First-principles data

Task: estimate the GGA-PBEsol result for a neutral Nb vacancy in ordered Ta1.5Nb0.5CN (P-6m2) (32-atom supercell, referenced to the pure elements).
Answer: defect formation enthalpy ΔHf 4.95 eV

Task: estimate the HISS result for the Sr2LaAg6(10-10) surface (P6/mmm) (14.2 Å slab) (remark: doubtful: it includes the strain energy of another functional's geometry).
Answer: γ_surf 0.70 J m⁻²

Task: estimate the vdW-DF-cx result for the Ba8Ca(100) surface (I4/mmm) (6.4 Å slab).
Answer: electronic density of states near the Fermi level (within about 0.2 eV) 1.598 states/eV per atom

Task: estimate the r²SCAN result for ordered Mg0.5Zn0.5O (Pmma).
Answer: a 8.469 angstrom, unit cell dimension b 3.001 angstrom and lattice constant c 5.984 angstrom

Task: estimate the HSE result for Bi incorporated on the Tc sublattice in SrTcO3 (C2/m) (on 1 of 6 sublattice sites) (remark: doubtful: two programs disagree under PBEsol).
Answer: ΔE_sub 3.12 eV

Task: estimate the GGA-PBEsol result for ScRuPtSn (I-4m2).
Answer: elastic-constant Debye temperature TD 352.5 K

Q: What does r²SCAN give for the Pd2Ni2Zn3(10-11) surface (R-3m) (7.0 Å slab)?
A: The electronic density of states near the Fermi level (within about 0.2 eV) is 0.497 states/eV per atom.

Task: estimate the LDA result for IrRhP4 (Pc).
Answer: conduction-band effective mass 1.24 mₑ

Q: What does WC give for the MgZr2Sn(100) surface (I4/mmm) (4.3 Å slab) (remark: doubtful: it includes the strain energy of another functional's geometry)?
A: The γ_surf is 1.51 J m⁻².

Q: What does GGA-PBEsol give for Sc3S2 (R-3c)?
A: The C33 is 149.3 GPa, the C44 is 38.13 GPa, the VRH Poisson's ratio is 0.330, the longitudinal wave velocity of the polycrystalline aggregate is 6.436 km s⁻¹, the transverse elastic wave velocity in the polycrystal is 3.239 km s⁻¹ and the elastic-constant Debye temperature TD is 403.4 K.

Q: What does GGA-PBEsol give for the CsIBr2(10-10) surface (R-3m) (3.7 Å slab) (remark: doubtful: a label or description may not fit the structure that was computed)?
A: The EA is 3.91 eV.

Q: What does r²SCAN give for Zr3Co4Si4 (Immm)?
A: The mean atomic volume is 13.9 Å^3/atom.